First-principles data

At the r2SCAN level, Te substituting for O (TeO) in monoclinic HfO2 (O site surrounded by 3 Hf atoms averaging 2.08 Å away, m_tot(q = +2) = 0 μB, m_tot(q = +1) = 1 μB) (remark: it has rearranged away from the named sites; one charge is never the lowest (negative U); the host also self-traps holes; such energies were too low in their lab check) shows a photon energy of vertical emission on hole capture at charge +1, if radiative of 0.80 eV and a vertical valence-band-to-defect transition energy, initial charge +2 of 3.92 eV.